Simulation summary

| Compound | System | Theory | Si–F bond length [Å] | Shortest Si–Cu_surf bond distance [Å] | max. Si-Cu bond length (adsorbate-substrate) [Å] | z coordinate relative to the highest non-hydrogen atom of the slab without adsorbate [Å] |
|---|---|---|---|---|---|---|
| uncovered (111) face of copper | Si atom (bonded to 2 F, and to 3 Cu of the surface) of intact adsorbed SiF2, adsorption density 1.14 nm⁻² | r2SCAN+rVV10 | 1.59 | 2.27 | 2.83 | 1.9 |